Calculated properties

* rock-salt RbH in Fm-3m, #225, +1.5% equibiaxial strain in (001), other strain components zero: PET-MAD-S 1.6 (machine-learned potential) lowest zone-centre optic mode frequency (negative when imaginary) 402.1 cm-1
* In2GaAsSb2 in Imm2, +3.6% biaxial strain in the (010) plane: r²SCAN lowest zone-centre optic mode frequency (negative when imaginary) 43.82 cm-1
* Al3AsSb2 in I-4m2: DFT-LDA lowest zone-centre optic mode frequency (negative when imaginary) 59.88 cm-1
* ordered Sn0.125Si0.875 in P-43m, #215, under uniaxial strain of +1% in the [110] direction: GGA-PBEsol lowest zone-centre optic mode frequency (negative when imaginary) 90.20 cm-1
* GeSb2Se2Te2 in I-4m2, #119: PET-MAD-S 1.6 (machine-learned potential) lowest zone-centre optic mode frequency (negative when imaginary) -151.1 cm-1
* Mg6Zn2CN in P4/mmm, #123: GGA-PBE lowest zone-centre optic mode frequency (negative when imaginary) 93.40 cm-1
* ordered Ge0.5Si0.5O2 in Cmmm, #65, ε = +1.5% along [100], all other strain components zero: GGA-PBEsol lowest zone-centre optic mode frequency (negative when imaginary) 188.4 cm-1, average electronic part of the relative permittivity 3.919
* ordered Cd0.5Hg0.5Se0.5Te0.5 in I-4m2, #119: MACE-MPA-0 (machine-learned potential) lowest zone-centre optic mode frequency (negative when imaginary) 11.39 cm-1
* CdI2-type HfSe2, +3% (0001) biaxial strain: PET-OMat-S+D3(BJ) (machine-learned potential) lowest zone-centre optic mode frequency (negative when imaginary) 85.60 cm-1
* wurtzite GeC in P63mc, at 3 GPa: GGA-PBEsol lowest zone-centre optic mode frequency (negative when imaginary) 150.1 cm-1, average electronic part of the relative permittivity 7.861, directionally averaged long-wavelength refractive index 2.804, birefringence (n_e − n_o) 0.060
* Sn2GeSeTe2 in P-3m1, #164: GGA-PBEsol lowest zone-centre optic mode frequency (negative when imaginary) -39.89 cm-1
* orthorhombic LaCrO3, lattice parameters set to YCrO3 values: GGA-PBE lowest zone-centre optic mode frequency (negative when imaginary) 90.32 cm-1
* InAs, +2.25% equibiaxial strain in (110), other strain components zero: GGA-PBE lowest zone-centre optic mode frequency (negative when imaginary) 187.3 cm-1
* ordered WS1.5Se0.5 in Pmm2, #25, under uniaxial strain of +1% in the [001] direction: GFN1-xTB (tight binding) lowest zone-centre optic mode frequency (negative when imaginary) 23.06 cm-1
* In2NiSn in Fm-3m, #225: PET-OMat-S (machine-learned potential) lowest zone-centre optic mode frequency (negative when imaginary) -79.79 cm-1
* AlN, +2% (0001) biaxial strain: r2SCAN+D4 lowest zone-centre optic mode frequency (negative when imaginary) 256.9 cm-1, average electronic part of the relative permittivity 4.236; vs experiment: unstrained AlN (P63mc): electronic permittivity = 4.6
* ordered GeS1.5Se0.5 in P3m1, #156: MACE-MPA-0+D3(BJ) (machine-learned potential) lowest zone-centre optic mode frequency (negative when imaginary) 23.95 cm-1
* ordered Ta0.5Nb0.5W in F-43m, #216: rev-vdW-DF2 lowest zone-centre optic mode frequency (negative when imaginary) 161.4 cm-1
* hcp Ag, -3.6% equibiaxial strain in (0001), other strain components zero: GGA-PBE lowest zone-centre optic mode frequency (negative when imaginary) 66.37 cm-1
* AgAl in P-6m2, +1.6% biaxial strain in the (0001) plane: GGA-PBE lowest zone-centre optic mode frequency (negative when imaginary) 127.6 cm-1
* CoRuGeSi in Pm, #6: PET-OMat-S (machine-learned potential) lowest zone-centre optic mode frequency (negative when imaginary) 107.0 cm-1
* ordered Cd0.5Hg0.5Te in R3m, #160: GGA-PBE lowest zone-centre optic mode frequency (negative when imaginary) 23.47 cm-1
* ordered Mg0.5Zn0.5HfO3 in R3, #146: GGA-PBEsol lowest zone-centre optic mode frequency (negative when imaginary) 115.3 cm-1
* Ga2NP in Pmn21, #31: PET-OMat-S (machine-learned potential) lowest zone-centre optic mode frequency (negative when imaginary) 77.84 cm-1
* rock-salt HfN in Fm-3m, #225, -2.4% (001) biaxial strain: optB88-vdW lowest zone-centre optic mode frequency (negative when imaginary) 467.0 cm-1
* Al5C3N in P63/mmc, #194, under uniaxial strain of -2% in the [0001] direction: GGA-PBEsol lowest zone-centre optic mode frequency (negative when imaginary) 88.96 cm-1, average electronic part of the relative permittivity 7.225, directionally averaged long-wavelength refractive index 2.688
* HfTa in P4/mmm, #123: MACE-MPA-0 (machine-learned potential) lowest zone-centre optic mode frequency (negative when imaginary) 67.45 cm-1
* SnO2 in P3221, #154: GGA-PBEsol lowest zone-centre optic mode frequency (negative when imaginary) 96.32 cm-1, average electronic part of the relative permittivity 3.964, directionally averaged long-wavelength refractive index 1.991; vs experiment: SnO2 (P42/mnm): refractive index = 2 (mean index); SnO2 (rutile, P42/mnm): electronic permittivity = 3.92 (low temperature)
* NbS2, two-dimensional (2D) nanosheet, biaxially strained in plane by +1.5%: GGA-PBEsol lowest zone-centre optic mode frequency (negative when imaginary) 208.9 cm-1
* EuCO3 in R3m, #160: GGA-PBE lowest zone-centre optic mode frequency (negative when imaginary) 63.25 cm-1
* ordered Zr0.5Ti0.5CoBi in P-4m2, #115: r²SCAN lowest zone-centre optic mode frequency (negative when imaginary) 72.28 cm-1
* tetragonal perovskite PbTiO3: GGA-PBEsol lowest zone-centre optic mode frequency (negative when imaginary) 89.13 cm-1, average electronic part of the relative permittivity 7.194, directionally averaged long-wavelength refractive index 2.682, birefringence (n_e − n_o) -0.110; vs experiment: electronic permittivity = 7 (300 K), refractive index = 2.6977 (at 589 nm)